MgCa2Li4Si2N6 (C2/m, no. 12), Al substituting for Si (AlSi), in the growth that favours it most by r2SCAN with HSE06 band edges (remark: further charges may be stable) => formation energy at the VBM for charge state +1 1.94 eV, formation energy at the VBM for charge state 0 1.48 eV, formation energy at the VBM for charge state -1 2.42 eV
indium gallium zinc oxide (P2/m, no. 10), defect pair of an In vacancy and N substituting for O (VIn–NO), an ordered alloy by HSE06 => total magnetic moment in charge state +1 1 μB, total magnetic moment in charge state 0 2 μB, total magnetic moment in charge state -3 1 μB
zircon-type holmium(III) arsenate, O self-interstitial (O_i) by r2SCAN with HSE06 band edges => zero-phonon line (ZPL) for hole capture at q = -1 3.10 eV, dFC (hole capture, initial charge state -1) 2.07 eV, mean phonon energy of the q → q + 1 hole-capture transition with q = -1 32 meV, lower bound on the Huang–Rhys factor S for hole capture in charge state -1 64.5, classical barrier height Eb for nonradiative h⁺ capture at q = -1 0.13 eV, emission peak energy for radiative hole capture in charge state -1 1.03 eV
(Gd0.125Y0.875)2Ti2O7 (Fd-3m, no. 227), random mixed crystal by r²SCAN => atomic volume 11.7 A^3/atom
Ag2SO3 (P21/c), (010) surface, ending in Ag over Ag and O, from the bulk band edges by HSE06 => CBM depth below vacuum 2.24 eV
monoclinic ZrO2 (P21/c), Mg on Zr's site next to Nb on Zr's site by PBE0 (remark: the host may rearrange around Mg_Zr–Nb_Zr(+1)) => binding energy of the complex for Mg_Zr[0] + Nb_Zr[+1] → (Mg_Zr-Nb_Zr)[+1] (energy cost of separating the pair) 0.13 eV
Ho3TbS6 (P21/m, no. 11), Cl substituting for S (ClS), site 2e at 0.81 0.25 0.25, in the growth that favours it most by r2SCAN with HSE06 band edges => formation energy at the VBM for charge state +1 -1.63 eV, formation energy at the VBM for charge state 0 0.23 eV
Ti2YO5 (Pmmn, no. 59), (010) slab, outermost layer O, subsurface Ti, from the bulk band edges by r²SCAN => ionisation energy 2.70 eV